DFT (PBE) run on cubic SnAg₂Mg (space group Fm3̄m, cubic) finished: crystal density = 7.37 g/cc, crystal binding energy relative to isolated atoms = 2.52 eV atom⁻¹, DOS at the Fermi level = 0.36 per eV per atom
r²SCAN+rVV10 run on rhombohedral Li₂SiTeO₆ (space group R3, rhombohedral) finished: crystal density = 5.06 g/cc, crystal binding energy relative to isolated atoms = 4.80 eV atom⁻¹
r²SCAN+rVV10 run on hexagonal Cs₂PoCl₆ (space group P6₃mc, hexagonal) finished: mean atomic volume = 31.6 A^3/atom
r2SCAN meta-GGA run on triclinic LaTiB₂O₆ (space group P1̄, triclinic) finished: magnetization M = 0.10 Bohr magnetons per atom
r2SCAN meta-GGA run on elpasolite GaKRb₂F₆ (space group Fm3̄m, cubic) finished: high-frequency dielectric constant ε∞ (r2SCAN) = 2.05
r²SCAN+rVV10 run on orthorhombic SnRbBr₃ (space group Cmcm, orthorhombic) finished: formation energy from the elements = -1.31 eV atom⁻¹
HSE06+D3 run on monoclinic PCl₄Br (space group Cm, monoclinic) finished: calculated direct band gap = 3.94 eV, crystal density = 2.34 g/cc
r2SCAN meta-GGA run on tetragonal Be₂PdCo₂ (space group I4/mmm, tetragonal) finished: crystal density = 7.89 g/cc, decomposition energy (negative if stable) = 35 meV atom⁻¹, crystal binding energy relative to isolated atoms = 4.51 eV atom⁻¹, DOS at the Fermi level = 0.57 per eV per atom
r2SCAN meta-GGA run on tetragonal NiMnBaAs₂ (space group P4/nmm, tetragonal) finished: magnetization M = 0.00 Bohr magnetons per atom
r²SCAN+D4 run on rhombohedral SbAsTe₃ (space group R3m, rhombohedral) finished: magnetization M = 0.00 Bohr magnetons per atom
DFT (PBE) run on trigonal Al₂Eu₃F₁₂ (space group P3̄, trigonal) finished: crystal density = 4.75 g/cc, decomposition energy (negative if stable) = 34 meV atom⁻¹, crystal binding energy relative to isolated atoms = 5.19 eV atom⁻¹
r2SCAN meta-GGA run on triclinic Pt₅Li₄O₁₂ (space group P1̄, triclinic) finished: crystal density = 8.41 g/cc, decomposition energy (negative if stable) = -7 meV atom⁻¹, crystal binding energy relative to isolated atoms = 4.41 eV atom⁻¹
HSEsol run on orthorhombic HgBrF (space group Pnma, orthorhombic) finished: calculated energy band gap = 3.25 eV
r2SCAN meta-GGA run on tetragonal Zn₂Fe₂Th (space group I4/mmm, tetragonal) finished: largest local moment = 2.43 Bohr magnetons, magnetization = 0.00 T, unsigned degree of spin polarisation at EF = 0.0 %, energy by which FM order is favored over the best competing order = -10.3 meV per magnetic atom
r²SCAN+D4 run on tetragonal Bi₂Li₇S₂Br₉ (space group I4/mmm, tetragonal) finished: calculated energy band gap = 1.00 eV
HSE06 hybrid DFT run on orthorhombic InAg₃Tl₂Te₄ (space group Pmc2₁, orthorhombic) finished: calculated direct band gap = 0.60 eV